{"formula": "monoclinic ZrO₂", "case": "silver replacing zirconium, charge 0, spin 1/2, about C1 symmetry, nucleus: Ag with 4 O at 1.94 to 2.01 Å, part of the defect, 3.02 Å from the atom with the most spin", "xc": "PBEsol on HSE06 geometries", "remark": "transition-metal guests' couplings missed their lab check; a lower, rearranged state exists", "isotropic ¹⁰⁷Ag hyperfine coupling a [MHz]": -1.43, "axial ¹⁰⁷Ag hyperfine coupling b (A∥ = a + 2b) [MHz]": -0.56}